Q: What does r2SCAN+SOC give for Bi2 Ni1 Ru1 Ti2 [I-42d, tetragonal] (under biaxial strain of +0.8% in the (001) plane)?
A: The electron effective mass m* is 0.98 m_e.

Q: What does HSE06 give for PtN2 [Pa-3] (+1.5% uniaxial strain along [001], other dimensions held) (remark: doubtful)?
A: The electron effective mass m* is 0.61 m_e.

Q: What does rev-vdW-DF2 give for H2Ca2O3 [P-3m1] (+0.8% uniaxial strain along [11-20])?
A: The electron effective mass m* is 0.52 m_e.

Q: What does PBEsol give for Ba1 Hf3 O9 Pb2 [Cmmm, orthorhombic]?
A: The electron effective mass m* is 0.55 m_e.

Q: What does r2SCAN give for Ge1 Hf1 O7 Sr3 [I4mm, tetragonal]?
A: The electron effective mass m* is 0.54 m_e.

Q: What does LDA give for C1 Si1 [P3m1, trigonal] (-2% [1-100] uniaxial strain)?
A: The electron effective mass m* is 0.36 m_e.
When unstrained C1 Si1 (alpha, wurtzite, P63mc) is measured, the electron mass is 0.6 m_e (300 K).

Q: What does HSE06+D3 give for Ne [Fm-3m]?
A: The electron effective mass m* is 0.77 m_e.
Measurements on Ne (solid, Fm-3m) find an electron mass of 0.5 m_e (from Wannier series of Xe impurity, impurity exciton spectra).

Q: What does r2SCAN give for Ge1 Si13 [Cm, monoclinic] (P = 1 GPa) (remark: doubtful)?
A: The electron effective mass m* is 0.26 m_e.

Task: estimate the LDA result for Ba2 Ga2 O5 [Imma, orthorhombic].
Answer: electron effective mass m* 0.19 m_e

Task: estimate the r2SCAN result for As1 N1 O1 [I2<sub>1</sub>2<sub>1</sub>2<sub>1</sub>, orthorhombic] (fixed PNO cell).
Answer: electron effective mass m* 0.41 m_e

Task: estimate the SCAN result for YbFCl [P4/nmm] (at 3 GPa).
Answer: electron effective mass m* 0.47 m_e

Task: estimate the LDA result for alpha-CsPbBr<sub>3</sub>.
Answer: electron effective mass m* 0.18 m_e

Task: estimate the mTASK result for Ba1 O7 Si2 Zn2 [Cmcm, orthorhombic] (shear strain of +4.5% between the [100] and [001] directions).
Answer: electron effective mass m* 0.47 m_e

Q: What does mTASK give for α-WCl<sub>6</sub> (shear strain of +4.5% between the [1-100] and [11-20] directions) (remark: doubtful)?
A: The electron effective mass m* is 1.85 m_e.

Q: What does TASK give for Cd1 F4 H2 [C2/m, monoclinic] (P = 7.5 GPa)?
A: The electron effective mass m* is 0.56 m_e.

Q: What does PBEsol give for SrHfO3 [Cmcm] (+2% uniaxial strain along [100], other dimensions held)?
A: The electron effective mass m* is 0.55 m_e.

Q: What does WC give for Li1 Na1 S2 Zn1 [P3m1, trigonal] ((0001) in-plane biaxial strain of +1.5%, no out-of-plane cell relaxation)?
A: The electron effective mass m* is 0.19 m_e.

Q: What does rev-vdW-DF2 give for Al2 Ga1 Se3 [C2/m, monoclinic] (fixed GaAl<sub>2</sub>Te<sub>3</sub> cell)?
A: The electron effective mass m* is 0.29 m_e.

Q: What does HSE06 give for Cd5 S1 Se5 Zn1 [P3m1, trigonal]?
A: The electron effective mass m* is 0.13 m_e.

Q: What does r2SCAN give for Al1 Au2 Ga1 O4 [R-3m, rhombohedral]?
A: The electron effective mass m* is 0.46 m_e.

Task: estimate the PBEsol result for Al3 Cu3 Se8 Si1 [P-4, tetragonal].
Answer: electron effective mass m* 0.17 m_e

Q: What does MGGAC give for rhombohedral S [R-3, rhombohedral] (under biaxial strain of +1.5% in the (0001) plane) (remark: doubtful)?
A: The electron effective mass m* is 1.48 m_e.

Task: estimate the PBEsol result for I1 N3 Pb1 [P2<sub>1</sub>/m, monoclinic] (remark: doubtful).
Answer: electron effective mass m* 0.92 m_e

Q: What does GAM give for zircon-type HfSiO<sub>4</sub> (remark: doubtful)?
A: The electron effective mass m* is 3.59 m_e.